{"compound": "CH2C(O)CHC(CH2)O on the (0001) surface of ruthenium precovered with 3.9 oxygen atoms per nm²", "system": "cell cross-section 1.02 nm^2", "method": "rev-vdW-DF2", "shortest bond from adsorbate C to surface Ru [Å]": 2.16, "shortest bond from adsorbate O to surface Ru [Å]": 2.04, "longest C-C bond length within the adsorbate [Å]": 1.47, "longest C-O bond length within the adsorbate [Å]": 1.33}